First-principles data

Task: estimate the r2SCAN+SOC result for a neutral Ti vacancy (V(Ti)) in tetragonal Ti2RuB2 (space group P4/mbm, no. 127) (30-atom simulation cell).
Answer: density of states N(E) averaged over approximately EF ± 0.4 eV 0.311 states/eV per atom

Task: estimate the DFT-PBEsol result for Pt24HfIn15 (space group P-6m2).
Answer: density of states N(E) averaged over approximately EF ± 0.4 eV 0.243 states/eV per atom

Task: estimate the DFT-HSE06 result for a neutral Ag vacancy (V(Ag)) (site 2 of 5) in orthorhombic SrLaAg10 (space group Pmmm, no. 47) (24-atom simulation cell).
Answer: density of states N(E) averaged over approximately EF ± 0.4 eV 0.400 states/eV per atom

Q: What does r2SCAN-L give for Zn substituting for Cu (Zn(Cu)) in orthorhombic CuPSe (space group Pnma, no. 62) (site fraction 1/8)?
A: The density of states N(E) averaged over approximately EF ± 0.4 eV is 0.198 states/eV per atom.

Task: estimate the r2SCAN+rVV10 result for a neutral S vacancy (V(S)) in trigonal Ti6CoS2 (space group P31m, no. 157) (27-atom simulation cell).
Answer: density of states N(E) averaged over approximately EF ± 0.4 eV 0.860 states/eV per atom

Q: What does DFT-HSE06 give for tetragonal Zr5Cu3 (space group P4/mmm, no. 123)?
A: The density of states N(E) averaged over approximately EF ± 0.4 eV is 0.657 states/eV per atom.

Q: What does DFT (LDA) give for Mg substituting for Al (Mg(Al)) in Ta3AlC2 MAX phase (12.5% Mg substitution)?
A: The density of states N(E) averaged over approximately EF ± 0.4 eV is 0.246 states/eV per atom.

Task: estimate the GFN1-xTB (tight binding) result for monoclinic SiC (space group C2, no. 5).
Answer: density of states N(E) averaged over approximately EF ± 0.4 eV 0.213 states/eV per atom

Q: What does r2SCAN+SOC give for Sb substituting for Sn in YScPd4Sn2 (space group R-3m) (1 in 8)?
A: The density of states N(E) averaged over approximately EF ± 0.4 eV is 0.453 states/eV per atom.

Q: What does N12 give for Zn substituting for In (Zn(In)) in monoclinic Mg3HfIn4 (space group C2/m, no. 12) (site fraction 1/16)?
A: The density of states N(E) averaged over approximately EF ± 0.4 eV is 0.455 states/eV per atom.

Q: What does DFT-HSE06 give for Sn substituting for Ge (Sn(Ge)) in A15 V3Ge (site fraction 1/8)?
A: The density of states N(E) averaged over approximately EF ± 0.4 eV is 0.798 states/eV per atom.

Q: What does DFT-r2SCAN give for a neutral Si vacancy in La2Co2Si (space group R-3m) (35-atom cell)?
A: The density of states N(E) averaged over approximately EF ± 0.4 eV is 0.990 states/eV per atom.

Q: What does HISS give for Ti2Ni (space group I4/mcm)?
A: The density of states N(E) averaged over approximately EF ± 0.4 eV is 0.835 states/eV per atom.

Q: What does DFT-PBEsol give for Mn substituting for Zr (Mn(Zr)) in cubic Zr4Co7Ge6 (space group Im-3m, no. 229) (12.5% Mn substitution)?
A: The density of states N(E) averaged over approximately EF ± 0.4 eV is 0.539 states/eV per atom, the spin polarization near the Fermi level is 4.14 %, the net spin magnetization integrated over the cell is 4.231 Bohr magnetons and the max. atomic spin moment ms is 3.549 Bohr magnetons.

Q: What does DFT-HSE06 give for neutral antisite Si on the Ti sublattice (Si(Ti)) (11-fold site) in orthorhombic Ti5Ge2Si (space group Fmmm, no. 69) (32-atom simulation cell)?
A: The density of states N(E) averaged over approximately EF ± 0.4 eV is 0.655 states/eV per atom.

Task: estimate the DFT (LDA) result for Cu3Au-type Pt3Sn.
Answer: density of states N(E) averaged over approximately EF ± 0.4 eV 0.345 states/eV per atom

Q: What does optB88-vdW give for a substitutional Zr atom (Zr(Cr)) (12-fold site) in cubic Cr (space group Pm-3n, no. 223) (site fraction 1/32)?
A: The density of states N(E) averaged over approximately EF ± 0.4 eV is 0.952 states/eV per atom.

Q: What does DFT (LDA) give for orthorhombic TiVO4 (space group Pmc2_1, no. 26)?
A: The density of states N(E) averaged over approximately EF ± 0.4 eV is 0.268 states/eV per atom, the spin polarization near the Fermi level is 70.17 % and the max. atomic spin moment ms is 0.956 Bohr magnetons.

Task: estimate the DFT-HSE06 result for a neutral Sn vacancy (V(Sn)) (site 2 of 4) in triclinic Sn2Ge5 (space group P1, no. 1) (28-atom simulation cell).
Answer: density of states N(E) averaged over approximately EF ± 0.4 eV 0.202 states/eV per atom

Task: estimate the DFT-r2SCAN result for monoclinic Hf10NiPd (space group C2/m, no. 12).
Answer: density of states N(E) averaged over approximately EF ± 0.4 eV 1.073 states/eV per atom

Task: estimate the DFT-r2SCAN result for Li substituting for Cu (Li(Cu)) (site 2 of 2) in tetragonal PtCu3 (space group I4/mmm, no. 139) (site fraction 1/24).
Answer: density of states N(E) averaged over approximately EF ± 0.4 eV 0.340 states/eV per atom

Task: estimate the DFT-PBEsol result for neutral antisite Nb on the Ge sublattice (Nb(Ge)) in tetragonal NbGeAs (space group P4/nmm, no. 129) (24-atom simulation cell).
Answer: density of states N(E) averaged over approximately EF ± 0.4 eV 0.372 states/eV per atom

Task: estimate the DFT-PBEsol result for O substituting for N (O(N)) (site 4 of 6) in trigonal Hf3Ta2NbN6 (space group P3m1, no. 156) (site fraction 1/24).
Answer: density of states N(E) averaged over approximately EF ± 0.4 eV 0.289 states/eV per atom

Q: What does DFT-HSE06 give for Ir substituting for Rh (site 3 of 3) in LaRh3 (space group C2/m) (1 in 27)?
A: The density of states N(E) averaged over approximately EF ± 0.4 eV is 0.648 states/eV per atom.